At the DFT-PBE level, Zr₅SiN₈ (R3̄m) (remark: doubtful: it includes the strain energy of another functional's geometry) shows a formation energy of -1.30 eV/atom.
At the DFT-r2SCAN level, PtTi₃ (Pm3̄n) shows a formation energy of -0.70 eV/atom.
According to WC, Fe2GeSi (P-6m2) (remark: doubtful: it includes the strain energy of another functional's geometry) has a formation energy of -0.25 eV/atom.
According to PBE+D3(BJ), ReSnS₄ (P6̄m2) has a formation energy of -0.26 eV/atom.
According to optB88-vdW, Ta₃Bi₃Te₄Se₂ (P3m1) (remark: doubtful: it includes the strain energy of another functional's geometry) has a formation energy of -0.02 eV/atom.
At the DFT-PBE level, SnTiZr₂S₈ (C2/m) shows a formation energy of -1.14 eV/atom.
At the DFT-PBEsol level, an isolated sheet of WNbS₄ shows a formation energy of -1.00 eV/atom.
According to DFT-r2SCAN, WAs (P6₃mc) has a formation energy of 0.50 eV/atom.
According to DFT-PBE, In₃CoY₈ (P6₃mc) has a formation energy of -0.38 eV/atom.
At the DFT-PBEsol level, SbO₂ (antimony(III,V) oxide) (Fm3̄m) shows a formation energy of -1.06 eV/atom. When Sb2O4 (phase not stated) is measured, the formation enthalpy is -213 kcal/mol, or -1.54 eV/atom (298 K).
According to DFT-PBE, ScB₂N₃ (Cmc2₁) (remark: doubtful: it includes the strain energy of another functional's geometry) has a formation energy of -1.21 eV/atom.
According to rev-vdW-DF2, Mn₄HfSc (F4̄3m) (remark: doubtful: it includes the strain energy of another functional's geometry) has a formation energy of -0.24 eV/atom.
According to DFT (LDA), IrPS (Pmn2₁) has a formation energy of -0.86 eV/atom.
At the revTPSS level, Sn₄S₇Se (R3m) (remark: doubtful: it includes the strain energy of another functional's geometry) shows a formation energy of -0.48 eV/atom.
At the DFT-r2SCAN level, PtZnSn2 (P-3m1) shows a formation energy of -0.33 eV/atom.
At the MACE-MPA-0 (machine-learned potential) level, InNiLi₂ (F4̄3m) shows a formation energy of -0.21 eV/atom.